Crystal	Symmetry	System	Functional	Remark	Result
amorphous RuO₂ film on Ru(0001) bearing 3.8 OH/nm² (model of the native oxide on Ru)	-	reaction MoCl5 → MoCl4* + Cl*, 1.57 nm² cell	r2SCAN+rVV10	not checked against measurements; one patch of a glass that a learned potential made; other bonds change too	final-state energy with products adsorbed, relative to reactants at infinite separation -2.77 eV
surface decomposition of SiClCH₂CHCH₂* to SiCH₂CHCH₂* + Cl* on the Si termination of CoSi₂(111)	-	-	rev-vdW-DF2	the saddle has no imaginary mode on a rigid slab	Si-Cl bond length in the transition state (breaking bond) 3.09 Å; transition-state net Bader charge of the adsorbate -0.77 e; zero-point energy correction to the forward activation energy 0.00 eV
Al7BN8	Cm	In on Al's site, an ordered alloy, on the 4b site with 4 N neighbours at a mean 1.90 Å	DD-RSH-CAM	a charge may not be stable	highest stable charge q 4 e
dissociative electron attachment to gas-phase TiOBr₂ yielding Br⁻ and TiOBr	-	-	r2SCAN-D4//ωB97X-D3(BJ)	not checked against measurements	thermodynamic threshold energy at 0 K 0.78 eV
a-InGaZnO (In:Ga:Zn = 3:2:1)	-	O atom (bonded to 3 In; 2.86 Å from the defect) at an O vacancy holding one H (charge -1; as H on metal; the missing O was bonded to 3 In and 1 Ga; nearest metals Ga at 1.6 Å, In at 1.7 Å, In at 2.3 Å, In at 2.5 Å and Ga at 3.7 Å)	DFT-r2SCAN	such values missed their lab check; a learned potential made the glass; it may ionize in a larger cell; metals trap two of the electrons, and in HSE06 such forms are almost never as stable as charge +1	electric quadrupole coupling constant C_Q of the O-17 nucleus 5.75 MHz; quadrupolar asymmetry 0.40
nickel zinc germanide Ni₂ZnGe	Fm3̄m, No. 225	-	DFT-PBEsol	-	cell length a 5.7246 Å
layered hexagonal (held flat) AlN with Li on 4.17% of the cation sites and Ti on 8.33% of the cation sites	-	stress-free, one quasi-random Al42Ti4Li2N48 cell	r2SCAN+rVV10	-	ECN of Al 4.7; average first-shell bond length of Al 1.947 Å; ECN of Ti 4.7; average first-shell bond length of Ti 1.969 Å; ECN of Li 4.8; average first-shell bond length of Li 2.065 Å
nickel monosilicide	Pnma, No. 62	palladium-for-silicon substitution	LAK + defect scattering theory	not checked against measurements	Tr(Δρ0)/(3c) (c → 0) 12.9 μΩ cm per at.%